1. Sc2Nb3Si4 [Pnma]: DFT (r2SCAN) shear modulus G 104 GPa, elastic modulus (E) 254 GPa, Poisson ratio 0.23, calculated density 5.28 g/cm³, incompressibility K 155 GPa, universal anisotropic index 0.07
2. Ni3InSnSe2 [R-3m]: DFT (r2SCAN) shear modulus G 37.8 GPa, elastic modulus (E) 98.3 GPa, Poisson ratio 0.30, calculated density 7.88 g/cm³, incompressibility K 81.1 GPa, universal anisotropic index 0.67
3. BaCaMgSbAs [Cmc21]: r2SCAN+rVV10 shear modulus G 28.0 GPa, elastic modulus (E) 68.8 GPa, Poisson ratio 0.23, calculated density 4.34 g/cm³, incompressibility K 41.7 GPa, universal anisotropic index 0.19
4. GaSiAsS [P3m1]: r2SCAN+rVV10 shear modulus G 22.6 GPa, elastic modulus (E) 55.8 GPa, Poisson ratio 0.24, calculated density 3.79 g/cm³, incompressibility K 24.9 GPa, universal anisotropic index 6.3
5. Ba2PtZn3 [Fmmm]: DFT (r2SCAN) shear modulus G 12.0 GPa, elastic modulus (E) 32.7 GPa, Poisson ratio 0.36, calculated density 6.82 g/cm³, incompressibility K 39.7 GPa, universal anisotropic index 0.24
6. Ti3CAsN [P-3m1]: DFT (r2SCAN) shear modulus G 136 GPa, elastic modulus (E) 335 GPa, Poisson ratio 0.23, calculated density 5.68 g/cm³, incompressibility K 210 GPa, universal anisotropic index 0.15
7. Sm2(CN2)3 [C2/m]: DFT (r2SCAN) shear modulus G 40.1 GPa, elastic modulus (E) 107 GPa, Poisson ratio 0.33, calculated density 4.68 g/cm³, incompressibility K 92.0 GPa, universal anisotropic index 2.0
8. Sc4SiC2Bi [P-6m2]: DFT (r2SCAN) shear modulus G 64.2 GPa, elastic modulus (E) 159 GPa, Poisson ratio 0.24, calculated density 5.19 g/cm³, incompressibility K 103 GPa, universal anisotropic index 0.08